CoSi₂ (cobalt disilicide) (Fm3̄m), Tiᵢ migration
functional: r²SCAN
Bader charge on Ti at the saddle point: 1.16 e
transition-state titanium magnetic moment: 0.0 μB
transition-state relaxation volume: 14.9 Å3
d_min(Ti-Si) at the TS: 2.34 Å
d_min(Ti-Co) at the TS: 2.83 Å

α-aluminum fluoride (R3̄c), Ge substituting for Al (Ge_Al)
functional: r²SCAN
nearest-neighbor Ge-F distance (charge state +1): 1.80 Å
Ge off-site displacement, q = +1: 0.00 Å
nearest-neighbor Ge-F distance (charge state -1): 2.13 Å
Ge off-site displacement, q = -1: 0.02 Å

the reaction Ta(CH3O)4* → Ta(CH3O)3* + CH3O* on Si-terminated TaSi2(10-12)
functional: harmonic transition-state theory on optB88-vdW//rev-vdW-DF2
remark: the same calculation in rev-vdW-DF2 missed its lab check on barriers; the surface itself rearranges
log₁₀(k_−1/s⁻¹), reverse step, per site with θ = 1 for each reacting adsorbate, T = 300 °C: 5.7

a-SiBCN (8 at.% H, Si₂₈B₂₄N₅₄C₈H₁₀ supercell), reaction Si-C + HBr → Si-Br + H-C of one molecule with one Si-C bond, mean from a sample of 2 typical bonds
functional: PBE0-D3(BJ) on r2SCAN+rVV10 geometries
remark: the same calculation in r2SCAN+rVV10 missed its lab check on reaction energies; the glass is a bond-switching model; this glass's gap and easiest reactions may be those of defects; many such bonds gave no path
net reaction energy E_rxn (reference: molecule in vacuum and empty glass matrix, negative values favorable): -1.11 eV